Calculated properties

r²SCAN + T-matrix and Boltzmann transport predicts that Si incorporated on the O sublattice (SiO) in ZnInGaO4 [#160] (Si_O in an ordered model, O site with 1 Zn / 3 In nearest neighbours, defect charge +4, Si displaced from the lattice site, interstitial-plus-vacancy-like, phonon–free-carrier scattering omitted, averaged over crystal directions) (remark: this method missed its lab check on dopants that give free carriers; the defect's scattering is probably a little low; the real, disordered material conducts heat much less well; rough, as an atom is too loosely held to be harmonic) has a concentration of defects at which the phonon thermal conductivity at room temperature falls by 10% of 5e+18 per cm³ and a concentration of defects at which the phonon thermal conductivity at room temperature falls by 50% of 8.4e+19 per cm³.